## MgZn2Ge3As6 (C2)
HSE12s results
atomic volume: 23 Å^3/atom

## tetragonal CoAl2 (P4/mmm, No. 123)
PBEsol results
incompressibility: 132 GPa

## trigonal Pd2PtIn3 (P-3m1, No. 164)
LAK results
atomic volume: 19 Å^3/atom

## Y2HfTi3Ir4 (C222), -1.6% uniaxial strain along [100]
r2SCAN results
average DOS within approximately ±0.2 eV of the Fermi level: 0.955 states/eV per atom
strain-induced change in total energy: 2.355 meV/atom
uniaxial stress (+ tensile, − compressive): -2.176 GPa

## hexagonal ZrAuZn4 (P6/mmm, No. 191)
PBEsol results
average DOS within approximately ±0.2 eV of the Fermi level: 0.398 states/eV per atom
GH: 51.61 GPa
E_Hill: 135.8 GPa
elastic stiffness constant C11: 216.6 GPa
elastic stiffness constant C12: 82.06 GPa
elastic stiffness constant C13: 77.49 GPa

## orthorhombic Mg2Pd2Al (Immm, No. 71), +1.5% uniaxial strain along [001], other dimensions held
LDA results
average DOS within approximately ±0.2 eV of the Fermi level: 0.367 states/eV per atom
strain-induced change in total energy: 1.299 meV/atom
uniaxial stress (+ tensile, − compressive): 1.691 GPa

## rhombohedral Rb2I2Br3Cl (R3m, No. 160)
SG4 results
incompressibility: 8 GPa

## rhombohedral In3Al2P3As2 (R3m, No. 160), at 1.5 GPa
AM05 results
calculated band gap Eg: 0.8 eV

## Sr2SeTe (P4/mmm)
vdW-DF2 results
formation energy: -2.0 eV per atom

## tetragonal PdAuIn2 (P4/mmm, No. 123), at 10 GPa
HSE12 results
lowest optical phonon frequency at Γ (imaginary shown as negative): 73.72 cm-1

## half-Heusler ZrPdGe (F-43m)
PBEsol results
remark: without LO-TO splitting
ω_max(Γ): 220 cm-1

## hexagonal TaZrVN3 (P-6, No. 174)
PBEsol results
incompressibility: 277 GPa